Simulation summary

formula  symmetry  functional  electron work function [eV]
AlPtSc (112)  Pnma  r2SCAN  4.12
Nb10C7 (10-1)  C2/m  r2SCAN  3.85
orthorhombic NiYO3 perovskite (121)  -  r2SCAN  5.91
Sn6TlCo2La3 (021)  Cmmm  r2SCAN+rVV10  3.19